gaseous NiH2, name: nickel dihydride | binary-encounter-Bethe (BEB) theory on G0W0 levels//ωB97X-D3(BJ) (remark: not checked against measurements; a ground state's spin is unsure) | ⟨σ_ion v⟩ for Maxwellian electrons at kT_e = 2 eV: 1.2e-16 m³/s | ⟨σ_ion v⟩ for Maxwellian electrons at kT_e = 3 eV: 1e-15 m³/s | ⟨σ_ion v⟩ for Maxwellian electrons at kT_e = 5 eV: 6.2e-15 m³/s | ⟨σ_ion v⟩ for Maxwellian electrons at kT_e = 10 eV: 3e-14 m³/s
gaseous Ir(CO)(PH3), name: carbonyl(phosphine)iridium | binary-encounter-Bethe (BEB) theory on G0W0 levels//ωB97X-D3(BJ) (remark: not checked against measurements) | ⟨σ_ion v⟩ for Maxwellian electrons at kT_e = 2 eV: 1.3e-15 m³/s | ⟨σ_ion v⟩ for Maxwellian electrons at kT_e = 3 eV: 7.3e-15 m³/s | ⟨σ_ion v⟩ for Maxwellian electrons at kT_e = 5 eV: 3.4e-14 m³/s | ⟨σ_ion v⟩ for Maxwellian electrons at kT_e = 10 eV: 1.4e-13 m³/s
gaseous BeI, name: beryllium monoiodide | binary-encounter-Bethe (BEB) theory on G0W0 levels//ωB97X-D3(BJ) (remark: not checked against measurements) | ⟨σ_ion v⟩ for Maxwellian electrons at kT_e = 2 eV: 5.3e-16 m³/s | ⟨σ_ion v⟩ for Maxwellian electrons at kT_e = 3 eV: 3.6e-15 m³/s | ⟨σ_ion v⟩ for Maxwellian electrons at kT_e = 5 eV: 1.9e-14 m³/s | ⟨σ_ion v⟩ for Maxwellian electrons at kT_e = 10 eV: 7.6e-14 m³/s
gaseous BMe2(SiMe3), name: dimethyl(trimethylsilyl)borane | binary-encounter-Bethe (BEB) theory on G0W0 levels//ωB97X-D3(BJ) (remark: not checked against measurements) | ⟨σ_ion v⟩ for Maxwellian electrons at kT_e = 2 eV: 5.3e-16 m³/s | ⟨σ_ion v⟩ for Maxwellian electrons at kT_e = 3 eV: 4.5e-15 m³/s | ⟨σ_ion v⟩ for Maxwellian electrons at kT_e = 5 eV: 3e-14 m³/s | ⟨σ_ion v⟩ for Maxwellian electrons at kT_e = 10 eV: 1.6e-13 m³/s
gaseous In(SiMe3)Cl2, name: dichloro(trimethylsilyl)indium | binary-encounter-Bethe (BEB) theory on G0W0 levels//ωB97X-D3(BJ) (remark: not checked against measurements) | ⟨σ_ion v⟩ for Maxwellian electrons at kT_e = 2 eV: 5.8e-16 m³/s | ⟨σ_ion v⟩ for Maxwellian electrons at kT_e = 3 eV: 5e-15 m³/s | ⟨σ_ion v⟩ for Maxwellian electrons at kT_e = 5 eV: 3.3e-14 m³/s | ⟨σ_ion v⟩ for Maxwellian electrons at kT_e = 10 eV: 1.7e-13 m³/s
gaseous SiF3(NEtMe), name: (ethylmethylamino)trifluorosilane | binary-encounter-Bethe (BEB) theory on G0W0 levels//ωB97X-D3(BJ) (remark: not checked against measurements) | ⟨σ_ion v⟩ for Maxwellian electrons at kT_e = 2 eV: 1.8e-16 m³/s | ⟨σ_ion v⟩ for Maxwellian electrons at kT_e = 3 eV: 1.7e-15 m³/s | ⟨σ_ion v⟩ for Maxwellian electrons at kT_e = 5 eV: 1.4e-14 m³/s | ⟨σ_ion v⟩ for Maxwellian electrons at kT_e = 10 eV: 8.7e-14 m³/s
gaseous W(vinyl)Cl5, name: pentachloro(vinyl)tungsten | binary-encounter-Bethe (BEB) theory on G0W0 levels//ωB97X-D3(BJ) (remark: not checked against measurements) | ⟨σ_ion v⟩ for Maxwellian electrons at kT_e = 2 eV: 6.1e-16 m³/s | ⟨σ_ion v⟩ for Maxwellian electrons at kT_e = 3 eV: 5.6e-15 m³/s | ⟨σ_ion v⟩ for Maxwellian electrons at kT_e = 5 eV: 3.8e-14 m³/s | ⟨σ_ion v⟩ for Maxwellian electrons at kT_e = 10 eV: 2e-13 m³/s
gaseous MoCl5(SMe2), name: pentachloro(dimethyl sulfide)molybdenum | binary-encounter-Bethe (BEB) theory on Hartree-Fock orbitals with an ωB97M-V threshold (remark: not checked against measurements; its ionization threshold is unsure) | ⟨σ_ion v⟩ for Maxwellian electrons at kT_e = 2 eV: 4.6e-16 m³/s | ⟨σ_ion v⟩ for Maxwellian electrons at kT_e = 3 eV: 4.4e-15 m³/s
gaseous SnCl2(NHMe2), name: dichloro(dimethylamine)tin | binary-encounter-Bethe (BEB) theory on G0W0 levels//ωB97X-D3(BJ) (remark: not checked against measurements) | ⟨σ_ion v⟩ for Maxwellian electrons at kT_e = 2 eV: 6.9e-16 m³/s | ⟨σ_ion v⟩ for Maxwellian electrons at kT_e = 3 eV: 5.2e-15 m³/s | ⟨σ_ion v⟩ for Maxwellian electrons at kT_e = 5 eV: 3.2e-14 m³/s | ⟨σ_ion v⟩ for Maxwellian electrons at kT_e = 10 eV: 1.5e-13 m³/s
gaseous MoS, name: molybdenum monosulfide | binary-encounter-Bethe (BEB) theory on G0W0 levels//ωB97X-D3(BJ) (remark: not checked against measurements) | ⟨σ_ion v⟩ for Maxwellian electrons at kT_e = 2 eV: 1.2e-15 m³/s | ⟨σ_ion v⟩ for Maxwellian electrons at kT_e = 3 eV: 6.5e-15 m³/s | ⟨σ_ion v⟩ for Maxwellian electrons at kT_e = 5 eV: 3e-14 m³/s | ⟨σ_ion v⟩ for Maxwellian electrons at kT_e = 10 eV: 1.1e-13 m³/s
gaseous AlI, name: aluminium monoiodide | binary-encounter-Bethe (BEB) theory on G0W0 levels//ωB97X-D3(BJ) (remark: not checked against measurements) | ⟨σ_ion v⟩ for Maxwellian electrons at kT_e = 2 eV: 8.1e-16 m³/s | ⟨σ_ion v⟩ for Maxwellian electrons at kT_e = 3 eV: 5.2e-15 m³/s | ⟨σ_ion v⟩ for Maxwellian electrons at kT_e = 5 eV: 2.6e-14 m³/s | ⟨σ_ion v⟩ for Maxwellian electrons at kT_e = 10 eV: 1e-13 m³/s
gaseous Bi(SH), name: (sulfanyl)bismuth | binary-encounter-Bethe (BEB) theory on G0W0 levels//ωB97X-D3(BJ) (remark: not checked against measurements) | ⟨σ_ion v⟩ for Maxwellian electrons at kT_e = 2 eV: 9.6e-16 m³/s | ⟨σ_ion v⟩ for Maxwellian electrons at kT_e = 3 eV: 5.5e-15 m³/s | ⟨σ_ion v⟩ for Maxwellian electrons at kT_e = 5 eV: 2.6e-14 m³/s | ⟨σ_ion v⟩ for Maxwellian electrons at kT_e = 10 eV: 9.9e-14 m³/s
gaseous PbH3, name: lead trihydride | binary-encounter-Bethe (BEB) theory on G0W0 levels//ωB97X-D3(BJ) (remark: not checked against measurements; too low, as an outer core shell is left out) | ⟨σ_ion v⟩ for Maxwellian electrons at kT_e = 2 eV: 4.2e-16 m³/s | ⟨σ_ion v⟩ for Maxwellian electrons at kT_e = 3 eV: 2.7e-15 m³/s | ⟨σ_ion v⟩ for Maxwellian electrons at kT_e = 5 eV: 1.4e-14 m³/s | ⟨σ_ion v⟩ for Maxwellian electrons at kT_e = 10 eV: 5.8e-14 m³/s
gaseous GeCl3(StBu), name: (tert-butanethiolato)trichlorogermane | binary-encounter-Bethe (BEB) theory on G0W0 levels//ωB97X-D3(BJ) (remark: not checked against measurements) | ⟨σ_ion v⟩ for Maxwellian electrons at kT_e = 2 eV: 5.5e-16 m³/s | ⟨σ_ion v⟩ for Maxwellian electrons at kT_e = 3 eV: 5.1e-15 m³/s | ⟨σ_ion v⟩ for Maxwellian electrons at kT_e = 5 eV: 3.7e-14 m³/s | ⟨σ_ion v⟩ for Maxwellian electrons at kT_e = 10 eV: 2e-13 m³/s
gaseous LuCl, name: lutetium monochloride | binary-encounter-Bethe (BEB) theory on G0W0 levels//ωB97X-D3(BJ) (remark: not checked against measurements) | ⟨σ_ion v⟩ for Maxwellian electrons at kT_e = 2 eV: 1.2e-15 m³/s | ⟨σ_ion v⟩ for Maxwellian electrons at kT_e = 3 eV: 5.7e-15 m³/s | ⟨σ_ion v⟩ for Maxwellian electrons at kT_e = 5 eV: 2.4e-14 m³/s | ⟨σ_ion v⟩ for Maxwellian electrons at kT_e = 10 eV: 8.6e-14 m³/s
gaseous P4, name: tetraphosphorus | binary-encounter-Bethe (BEB) theory on G0W0 levels//ωB97X-D3(BJ) (remark: not checked against measurements) | ⟨σ_ion v⟩ for Maxwellian electrons at kT_e = 2 eV: 8.1e-16 m³/s | ⟨σ_ion v⟩ for Maxwellian electrons at kT_e = 3 eV: 5.8e-15 m³/s | ⟨σ_ion v⟩ for Maxwellian electrons at kT_e = 5 eV: 3.2e-14 m³/s | ⟨σ_ion v⟩ for Maxwellian electrons at kT_e = 10 eV: 1.4e-13 m³/s
gaseous GaHF2, name: difluorohydridogallium | binary-encounter-Bethe (BEB) theory on G0W0 levels//ωB97X-D3(BJ) (remark: not checked against measurements) | ⟨σ_ion v⟩ for Maxwellian electrons at kT_e = 2 eV: 2.3e-17 m³/s | ⟨σ_ion v⟩ for Maxwellian electrons at kT_e = 3 eV: 3.5e-16 m³/s | ⟨σ_ion v⟩ for Maxwellian electrons at kT_e = 5 eV: 3.6e-15 m³/s | ⟨σ_ion v⟩ for Maxwellian electrons at kT_e = 10 eV: 2.6e-14 m³/s
gaseous Zn(SiMe3)2, name: bis(trimethylsilyl)zinc | binary-encounter-Bethe (BEB) theory on G0W0 levels//ωB97X-D3(BJ) (remark: not checked against measurements) | ⟨σ_ion v⟩ for Maxwellian electrons at kT_e = 2 eV: 1.3e-15 m³/s | ⟨σ_ion v⟩ for Maxwellian electrons at kT_e = 3 eV: 8.6e-15 m³/s | ⟨σ_ion v⟩ for Maxwellian electrons at kT_e = 5 eV: 4.9e-14 m³/s | ⟨σ_ion v⟩ for Maxwellian electrons at kT_e = 10 eV: 2.3e-13 m³/s
gaseous TaPhF4, name: tetrafluoro(phenyl)tantalum | binary-encounter-Bethe (BEB) theory on G0W0 levels//ωB97X-D3(BJ) (remark: not checked against measurements) | ⟨σ_ion v⟩ for Maxwellian electrons at kT_e = 2 eV: 3.8e-16 m³/s | ⟨σ_ion v⟩ for Maxwellian electrons at kT_e = 3 eV: 3.2e-15 m³/s | ⟨σ_ion v⟩ for Maxwellian electrons at kT_e = 5 eV: 2.3e-14 m³/s | ⟨σ_ion v⟩ for Maxwellian electrons at kT_e = 10 eV: 1.3e-13 m³/s
gaseous MoBr2(CO)3, name: dibromotricarbonylmolybdenum | binary-encounter-Bethe (BEB) theory on G0W0 levels//ωB97X-D3(BJ) (remark: not checked against measurements; a ground state's spin is unsure) | ⟨σ_ion v⟩ for Maxwellian electrons at kT_e = 2 eV: 8e-16 m³/s | ⟨σ_ion v⟩ for Maxwellian electrons at kT_e = 3 eV: 5.8e-15 m³/s | ⟨σ_ion v⟩ for Maxwellian electrons at kT_e = 5 eV: 3.4e-14 m³/s | ⟨σ_ion v⟩ for Maxwellian electrons at kT_e = 10 eV: 1.6e-13 m³/s
gaseous As(vinyl)3, name: trivinylarsine | binary-encounter-Bethe (BEB) theory on G0W0 levels//ωB97X-D3(BJ) (remark: not checked against measurements) | ⟨σ_ion v⟩ for Maxwellian electrons at kT_e = 2 eV: 7.5e-16 m³/s | ⟨σ_ion v⟩ for Maxwellian electrons at kT_e = 3 eV: 5.4e-15 m³/s | ⟨σ_ion v⟩ for Maxwellian electrons at kT_e = 5 eV: 3.2e-14 m³/s | ⟨σ_ion v⟩ for Maxwellian electrons at kT_e = 10 eV: 1.5e-13 m³/s
gaseous Mg(OH)(OEt), name: ethoxo(hydroxo)magnesium | binary-encounter-Bethe (BEB) theory on G0W0 levels//ωB97X-D3(BJ) (remark: not checked against measurements) | ⟨σ_ion v⟩ for Maxwellian electrons at kT_e = 2 eV: 3.2e-16 m³/s | ⟨σ_ion v⟩ for Maxwellian electrons at kT_e = 3 eV: 2.6e-15 m³/s | ⟨σ_ion v⟩ for Maxwellian electrons at kT_e = 5 eV: 1.7e-14 m³/s | ⟨σ_ion v⟩ for Maxwellian electrons at kT_e = 10 eV: 8.7e-14 m³/s
gaseous YHEt2, name: diethylhydridoyttrium | binary-encounter-Bethe (BEB) theory on G0W0 levels//ωB97X-D3(BJ) (remark: not checked against measurements) | ⟨σ_ion v⟩ for Maxwellian electrons at kT_e = 2 eV: 1.1e-15 m³/s | ⟨σ_ion v⟩ for Maxwellian electrons at kT_e = 3 eV: 6.9e-15 m³/s | ⟨σ_ion v⟩ for Maxwellian electrons at kT_e = 5 eV: 3.5e-14 m³/s | ⟨σ_ion v⟩ for Maxwellian electrons at kT_e = 10 eV: 1.5e-13 m³/s
gaseous MgH2, name: magnesium dihydride | binary-encounter-Bethe (BEB) theory on G0W0 levels//ωB97X-D3(BJ) (remark: not checked against measurements) | ⟨σ_ion v⟩ for Maxwellian electrons at kT_e = 2 eV: 2.8e-16 m³/s | ⟨σ_ion v⟩ for Maxwellian electrons at kT_e = 3 eV: 2e-15 m³/s | ⟨σ_ion v⟩ for Maxwellian electrons at kT_e = 5 eV: 1.1e-14 m³/s | ⟨σ_ion v⟩ for Maxwellian electrons at kT_e = 10 eV: 4.4e-14 m³/s
gaseous SeO2Cl2, name: dichlorodioxoselenium | binary-encounter-Bethe (BEB) theory on Hartree-Fock orbitals with an ωB97M-V threshold (remark: not checked against measurements) | ⟨σ_ion v⟩ for Maxwellian electrons at kT_e = 2 eV: 6.8e-17 m³/s | ⟨σ_ion v⟩ for Maxwellian electrons at kT_e = 3 eV: 9e-16 m³/s | ⟨σ_ion v⟩ for Maxwellian electrons at kT_e = 5 eV: 8.4e-15 m³/s | ⟨σ_ion v⟩ for Maxwellian electrons at kT_e = 10 eV: 5.7e-14 m³/s
gaseous SnH(NH2)2, name: diamidohydridotin | binary-encounter-Bethe (BEB) theory on G0W0 levels//ωB97X-D3(BJ) (remark: not checked against measurements) | ⟨σ_ion v⟩ for Maxwellian electrons at kT_e = 2 eV: 5.9e-16 m³/s | ⟨σ_ion v⟩ for Maxwellian electrons at kT_e = 3 eV: 3.7e-15 m³/s | ⟨σ_ion v⟩ for Maxwellian electrons at kT_e = 5 eV: 1.9e-14 m³/s | ⟨σ_ion v⟩ for Maxwellian electrons at kT_e = 10 eV: 8.6e-14 m³/s
gaseous SiF3(NH2), name: aminotrifluorosilane | binary-encounter-Bethe (BEB) theory on G0W0 levels//ωB97X-D3(BJ) (remark: not checked against measurements) | ⟨σ_ion v⟩ for Maxwellian electrons at kT_e = 2 eV: 4.4e-17 m³/s | ⟨σ_ion v⟩ for Maxwellian electrons at kT_e = 3 eV: 5.3e-16 m³/s | ⟨σ_ion v⟩ for Maxwellian electrons at kT_e = 5 eV: 5e-15 m³/s | ⟨σ_ion v⟩ for Maxwellian electrons at kT_e = 10 eV: 3.7e-14 m³/s
gaseous PdCl2(tmeda), name: dichloro(tetramethylethylenediamine)palladium | binary-encounter-Bethe (BEB) theory on Hartree-Fock orbitals with an ωB97M-V threshold (remark: not checked against measurements; its ionization threshold is unsure) | ⟨σ_ion v⟩ for Maxwellian electrons at kT_e = 2 eV: 9e-16 m³/s | ⟨σ_ion v⟩ for Maxwellian electrons at kT_e = 3 eV: 6.6e-15 m³/s | ⟨σ_ion v⟩ for Maxwellian electrons at kT_e = 5 eV: 4.1e-14 m³/s | ⟨σ_ion v⟩ for Maxwellian electrons at kT_e = 10 eV: 2.1e-13 m³/s
gaseous Sc(NH2)3, name: triamidoscandium | binary-encounter-Bethe (BEB) theory on G0W0 levels//ωB97X-D3(BJ) (remark: not checked against measurements) | ⟨σ_ion v⟩ for Maxwellian electrons at kT_e = 2 eV: 6e-16 m³/s | ⟨σ_ion v⟩ for Maxwellian electrons at kT_e = 3 eV: 4.1e-15 m³/s | ⟨σ_ion v⟩ for Maxwellian electrons at kT_e = 5 eV: 2.2e-14 m³/s | ⟨σ_ion v⟩ for Maxwellian electrons at kT_e = 10 eV: 1e-13 m³/s
gaseous AlCl, name: aluminium monochloride | binary-encounter-Bethe (BEB) theory on G0W0 levels//ωB97X-D3(BJ) (remark: not checked against measurements) | ⟨σ_ion v⟩ for Maxwellian electrons at kT_e = 2 eV: 3.7e-16 m³/s | ⟨σ_ion v⟩ for Maxwellian electrons at kT_e = 3 eV: 2.6e-15 m³/s | ⟨σ_ion v⟩ for Maxwellian electrons at kT_e = 5 eV: 1.5e-14 m³/s | ⟨σ_ion v⟩ for Maxwellian electrons at kT_e = 10 eV: 6.4e-14 m³/s
gaseous CuCp(NH3), name: ammine(cyclopentadienyl)copper | binary-encounter-Bethe (BEB) theory on G0W0 levels//ωB97X-D3(BJ) (remark: not checked against measurements) | ⟨σ_ion v⟩ for Maxwellian electrons at kT_e = 2 eV: 1.4e-15 m³/s | ⟨σ_ion v⟩ for Maxwellian electrons at kT_e = 3 eV: 7.3e-15 m³/s | ⟨σ_ion v⟩ for Maxwellian electrons at kT_e = 5 eV: 3.5e-14 m³/s | ⟨σ_ion v⟩ for Maxwellian electrons at kT_e = 10 eV: 1.5e-13 m³/s
gaseous SiMe(vinyl), name: methyl(vinyl)silicon | binary-encounter-Bethe (BEB) theory on G0W0 levels//ωB97X-D3(BJ) (remark: not checked against measurements) | ⟨σ_ion v⟩ for Maxwellian electrons at kT_e = 2 eV: 6.5e-16 m³/s | ⟨σ_ion v⟩ for Maxwellian electrons at kT_e = 3 eV: 4.1e-15 m³/s | ⟨σ_ion v⟩ for Maxwellian electrons at kT_e = 5 eV: 2.2e-14 m³/s | ⟨σ_ion v⟩ for Maxwellian electrons at kT_e = 10 eV: 1e-13 m³/s